When SrCu4S3(100) surface [Cmcm] (SrCu4S3-terminated, with SrCu4S3 beneath) is calculated with r²SCAN, the outward relaxation of surface Sr atoms relative to the slab center is -0.02 Å. We ran PBE0 on the H(i)-v(O) complex in HfZrO4 [Pc] (an ordered alloy) (remark: the atom fills the vacancy) and found that its trap level E_t − E_v (3+/+) is 2.84 eV and its trap level E_t − E_v (+/−) is 5.30 eV. We ran r2SCAN+rVV10 on TaVTe4 [P2/m] and found that its V spin moment magnitude (with SOC) is 1.85 Bohr magnetons. We ran HSE on C on As's site next to Si on As's site in cubic BAs [F-43m] and found that its pair binding energy for C(As)⁻ + Si(As)⁻ -> (C(As)–Si(As))²⁻ (positive if bound) is -0.50 eV. When a configurationally random alloy of SnTe0.1Se0.9 [Pnma] is calculated with r2SCAN+rVV10, the formation energy is -0.5 eV/atom. When As on P's site in IrPTe [Pbca] (in the growth that favours it most) is calculated with r2SCAN with HSE06 band edges, the defect formation energy E^f for a mid-gap Fermi level is 0.03 eV. We ran r2SCAN with HSE06 band edges on O(i) in LiNbO3-type MgTiO3 (remark: further charges may be stable) and found that its trap level E_t − E_v (3+/+) is 0.96 eV, its trap depth E_c − E_t (3+/+) is 4.15 eV, its trap level E_t − E_v (+/0) is 1.52 eV, its trap depth E_c − E_t (+/0) is 3.59 eV, its trap level E_t − E_v (0/2−) is 2.97 eV and its trap depth E_c − E_t (0/2−) is 2.14 eV. We ran r2SCAN with HSE06 band edges on a vanadium atom occupying a calcium lattice site in CaB2C2 [I4/mcm] (in the growth that favours it most) and found that its defect formation energy E^f for a mid-gap Fermi level is 3.10 eV. When BaSr2TiO5(001) surface [Immm] (Sr-terminated, with 2 O beneath, from the bulk band edges) is calculated with HSE, the electron affinity is -1.6 eV. When Co5Sn7(110) surface [I4mm] (terminated by a half layer of Sn, with Sn beneath) is calculated with r²SCAN, the work function Φ is 4.3 eV. When In(Ag) in AgInTeS [Cc] (in the growth that favours it most) is calculated with r2SCAN+rVV10 with HSE06 band edges (remark: further charges may be stable), the charge-state +2 formation energy (E_F at the VB maximum) is -0.50 eV and the charge-state 0 formation energy (E_F at the VB maximum) is 1.37 eV. We ran r²SCAN on NiAs-type IrSn [P63/mmc] and found that its calculated band-gap energy is 0.0 eV. When As(Ge) in orthorhombic GeS [Pnma] (in the growth that favours it most) is calculated with r2SCAN+rVV10 with HSE06 band edges, the charge-state +1 formation energy (E_F at the VB maximum) is 0.30 eV, the charge-state 0 formation energy (E_F at the VB maximum) is 1.50 eV and the charge-state -1 formation energy (E_F at the VB maximum) is 2.45 eV. We ran r2SCAN+rVV10 with HSE06 band edges on F(Te) in Ag2CdGeTeSe3 [Cm] (in the growth that favours it most) (remark: further charges may be stable) and found that its charge-state +1 formation energy (E_F at the VB maximum) is 0.69 eV and its charge-state -1 formation energy (E_F at the VB maximum) is 1.92 eV. When ZrNi4In [F-43m] is calculated with r²SCAN, the magnetic moment is 0.0 μB per atom. We ran r²SCAN on Hf2Ta2C3 [C2/m] and found that its formation energy is -0.9 eV/atom. We ran r²SCAN on the (100) surface of Ru2HfSi [Fm-3m] (ending in half a plane of Ru over HfSi, from the bulk band edges) and found that its E_vac − E_VBM is 3.2 eV. We ran r2SCAN+rVV10 with HSE06 band edges on O(Se) in Ba2P2Se6 [P21/c] (site 4e at 0.15 0.2 0.96) (remark: further charges may be stable) and found that its trap level E_t − E_v (+/0) is 0.16 eV and its trap depth E_c − E_t (+/0) is 2.97 eV. We ran r2SCAN+rVV10 on a neutral Zn vacancy in ZnIn2Se4 [I-4] (Zn-rich) and found that its defect formation energy without geometry optimisation is 3.81 eV and its Δμ_tot is 2 Bohr magnetons. We ran r2SCAN with HSE06 band edges on v(O) in Bi2GeO5 [Cmc21] (site 8b at 0.25 0.01 0.72) (remark: further charges may be stable) and found that its E_ZPL (hole capture, initial charge 0) is 2.44 eV, its Franck-Condon shift d_FC for capture of a hole by a center of charge 0 is 0.89 eV, its mean phonon energy of the q → q + 1 hole-capture transition with q = 0 is 37 meV, its lower-bound Huang-Rhys factor for capture of a hole by the defect with charge 0 is 24.2, its classical activation energy for non-radiative capture of a hole by the defect with charge 0 is 0.67 eV and its vertical emission energy for radiative hole capture by the 0 state is 1.54 eV. When the (100) surface of LaSiAs3 [Pna21] (ending in 2 As over Si) is calculated with r²SCAN, the E_surf is 0.6 J/m2. When Al on Ge's site in CuGeAsS [R3m] is calculated with HSE, the trap level E_t − E_v (0/−) is 0.07 eV and the trap depth E_c − E_t (0/−) is 0.32 eV. When Cr(Cd) in Cd5TeS4 [I-4m2] (site 2a at 0 0 0) is calculated with r2SCAN+rVV10 with HSE06 band edges, the PL FWHM (300 K, electron capture, initial charge +1) is 0.35 eV. We ran r2SCAN+rVV10 on Bi5S7 [C2/m] and found that its calculated SOC-corrected band gap is 0.00 eV.